Computed values

crystal	space group	case	functional	remark	result
rhombohedral Mo3S4	R-3	Sb_Mo defect, 1 out of 12	HSE06	doubtful: it includes the strain energy of another functional's geometry	substitutional energy 3.75 eV
hexagonal AlTi4SiC2	P-6m2	(11-20) facet, 4.5-Å-thick slab	PET-OMat-S (machine-learned potential)	-	surface energy per unit area 2.29 J m-2